DFT results

When K2ThCu2S4 (potassium thorium copper sulfide) [No. 12] (at 6 gigapascals) is calculated with N12 (remark: without LO-TO splitting), the ω_max(Γ) is 337 cm-1.